- orthorhombic CaSrTi2O6 [#25], +0.75% [100] uniaxial strain: r2SCANh calculated direct band gap 3.579 eV
- monoclinic Na2Cu4S3 [#12], -1.2% biaxial strain parallel to (010): HSE06 calculated direct band gap 0.907 eV